DFT results

ZnTiF6 (space group R-3) / r2SCAN+U+rVV10 / minimum interband spacing to the next-higher band over near-edge electron states 0.01 eV / electron effective mass in the lightest direction 12.05 m_e / effective electron mass m_n* in the direction of largest mass 32.2 m_e / absolute CBM offset between spin channels 0.00 eV / splitting between the lowest and next conduction bands at the conduction band minimum 0.14 eV / minimum splitting between the top two valence bands near the VBM 0.00 eV
Hg3TiS2F6 (space group P-3m1) / r2SCAN+U+rVV10 / minimum interband spacing to the next-higher band over near-edge electron states 1.57 eV / electron effective mass in the lightest direction 0.62 m_e / effective electron mass m_n* in the direction of largest mass 0.88 m_e / absolute CBM offset between spin channels 0.00 eV / splitting between the lowest and next conduction bands at the conduction band minimum 1.69 eV / minimum splitting between the top two valence bands near the VBM 0.01 eV